Simulation summary

Formula; Space group; System; Functional; Computed band gap Eg [eV]; lab value
zirconia; P42/nmc, tetragonal; -; HSEsol; 5.66; band gap = 5.8 eV (tetragonal)
ordered W0.5Mo0.5N; Imm2, orthorhombic; +2.4% uniaxial deformation along [010], cell otherwise fixed; DFT-PBE; 0.00; -